Computed values

hybrid DFT (HSE06) predicts that Zn substituting for Cu in CuInHfSe4 in Imma (1 in 4) (remark: doubtful: it includes the strain energy of another functional's geometry) has a substitution energy E_sub of -0.13 eV.
PET-MAD-S 1.6 (machine-learned potential) gives BGaTa₄ in P4/mcc a bulk modulus B of 149 GPa.
CAM-B3LYP gives As₄Ga₂In₆PSb₃ in Fmm2 a calculated band gap of 2.55 eV.
DFT (r2SCAN) predicts that the (11-20) surface of Ru2CoNi in P-6m2 (7.8 Å film) (remark: doubtful: it includes the strain energy of another functional's geometry) has a γ_surf of 2.76 J m⁻².
DFT (r2SCAN) gives the neutral point defect Va(Zr) in ZrTiO₄ (zirconium titanate) in I4₁md (36-atom cell) a mean outward displacement of first-shell atoms from the defect site of 0.133 Å and a displacement d_max of the most displaced host atom of 0.196 Å.
hybrid DFT (HSE06) predicts that the (100) surface of LuHOSe in P21/m (15.2 Å film) has an IP of 5.66 eV.
DFT (r2SCAN) gives a (100)-oriented surface of CaN₃Ti₂ in Immm (9.9 Å film) a mean NN distance of 2.020 Å, an extent of the slab's atomic coordinates along the surface normal of 8.330 Å and a minimum distance between any two atoms of 1.840 Å.
MS0 gives CrRu₅Si₄ in P4/mmm (remark: not the ground state) a net magnetic moment μ of 0.25 μ_B/atom.
GAM predicts that the point defect Ge(Al) (next to 6 Al and 6 Ta) in Al₂C₄Ta₅Ti in P3m1 (1 in 8) (remark: doubtful: it includes the strain energy of another functional's geometry) has a substitution energy E_sub of 0.31 eV.
rVV10 predicts that a sheet of 1T-vanadium dibromide (4 layers) (remark: not the ground state) has a cleaving energy of 0.31 J m⁻².
DFT (PBEsol) gives a (100)-oriented surface of CuMg₄Pt in I422 (9.6 Å film) a vacuum work function of 3.38 eV.
optPBE-vdW predicts that a (110)-oriented surface of AuCe₂OP₂ in C2/m (3.9 Å film) has a density of states within about 0.2 eV of the Fermi energy of 2.010 states/eV per atom, a spin polarisation of the electronic states near the Fermi level of 90.17 % and a largest on-site spin moment of 0.614 μB.
DFT (LDA) predicts that the point defect F(S) in tolovkite (IrSSb) in P2₁3 (1 in 8) (remark: doubtful) has a total spin moment per cell of 0.003 μB and a largest on-site spin moment of 0.001 μB.
hybrid DFT (HSE06) predicts that the point defect Ta(Ti) (12-fold site) in Co₂Ti₅ in P1̄ (1 in 20) has a density of states within about 0.4 eV of the Fermi energy of 0.394 states/eV per atom.
HSE12s gives a (112̄0)-oriented surface of Fe₅Si in P3̄m1 (3.9 Å film) a net magnetic moment μ of 2.55 μ_B/atom.
DFT (r2SCAN) gives CaMnF6 in Fm-3m a net magnetic moment μ of 0.38 μ_B/atom.
r²SCAN+rVV10 predicts that a (001)-oriented surface of CrB-type manganese monoboride (8.8 Å film) has a density of states within about 0.2 eV of the Fermi energy of 0.336 states/eV per atom, a spin polarisation of the electronic states near the Fermi level of -4.86 % and a largest on-site spin moment of 3.120 μB.
DFT (PBEsol) gives Ca₁₂O₄Si₃Sn in Im3̄m a G_VRH of 52.01 GPa, a Hill-averaged Young's modulus of 122.8 GPa, a highest Γ-point phonon frequency of the simulation cell of 383.6 cm-1, a Voigt-Reuss-Hill Poisson ratio ν_VRH of 0.180, a polycrystalline longitudinal sound velocity of 6.662 km/s and a vt (polycrystal) of 4.160 km/s.
hybrid DFT (HSE06) predicts that the neutral point defect Va(Mo) in MoO₄Zr in Cmmm (24-atom cell) has a density of states within about 0.4 eV of the Fermi energy of 0.007 states/eV per atom, a total spin moment per cell of 2 μB and a largest on-site spin moment of 1.256 μB.
mBEEF predicts that a (110)-oriented surface of NbRhTaTi in P4mm (4.5 Å film) has a vacuum work function of 4.28 eV.
hybrid DFT (HSE06) predicts that the point defect Ni(Pt) in PdPt₂Ti₂ in P4/mbm (1 in 12) has a density of states within about 0.4 eV of the Fermi energy of 0.355 states/eV per atom.
SevenNet-0 (machine-learned potential) gives AsBe₂P₃Si₂ in Pm a G_VRH of 23.67 GPa, a Hill-averaged Young's modulus of 64.18 GPa, a highest Γ-point phonon frequency of the simulation cell of 492.8 cm-1, an alloy formation enthalpy from the Pmn21 parent compounds BeSiP₂ and BeSiAs₂ of -13.41 meV atom⁻¹, a Voigt-Reuss-Hill Poisson ratio ν_VRH of 0.356 and a polycrystalline longitudinal sound velocity of 6.010 km/s.
DFT (r2SCAN) predicts that a (100)-oriented surface of CuMg₄Rh in I422 (12.6 Å film) has a calculated band gap of 0.00 eV.
PBE0 gives Cd₂Hg₃S₆Se₂Zn₃ in P1 a calculated band gap of 2.22 eV.
r²SCAN+rVV10 predicts that the point defect Co(Hg) in zinc-blende mercury(II) selenide in F4̄3m (1 in 27) (remark: doubtful: the moment doesn't fit the electron count, so bands are partly filled on this k-mesh) has a total spin moment per cell of 2.751 μB and a largest on-site spin moment of 2.386 μB.
HISS predicts that a (100)-oriented surface of MgRh₂Ta in I4/mmm (4.2 Å film) (remark: doubtful: it includes the strain energy of another functional's geometry) has a γ_surf of 2.01 J m⁻².
PET-OMat-S (machine-learned potential) gives the neutral point defect Va(Sb) (site 1 of 6) in Ga₅In₃Sb₈ in Pmm2 (32-atom cell, from the pure elements) a formation energy E_f of 2.52 eV.
AM05 predicts that BCInV₅ in Imm2 (remark: doubtful: it includes the strain energy of another functional's geometry) has an E_form of -0.25 eV per atom.
r²SCAN+D3(BJ)-ATM gives the point defect Br(O) (3-fold site) in FLuO₃Se in P2₁/m (1 in 12) (remark: doubtful: differences from other cells or methods may come from unequal k-meshes, smearings or other settings) a largest on-site spin moment of 0.205 μB.
hybrid DFT (HSE06) gives a (101̄0)-oriented surface of In₃Ir₂Mg₃Pt in P6̄2m (13.2 Å film) a density of states within about 0.2 eV of the Fermi energy of 0.317 states/eV per atom.
rev-vdW-DF2 predicts that a (112̄0)-oriented surface of Au₃Sb₂ in R3̄m (5.9 Å film) has a vacuum work function of 4.67 eV.
DFT (r2SCAN) predicts that the (11-20) surface of CaScCu2Ga2 in P-3m1 (6.4 Å film) has a mean NN distance of 2.599 Å, an extent of the slab's atomic coordinates along the surface normal of 4.489 Å and a minimum distance between any two atoms of 2.424 Å.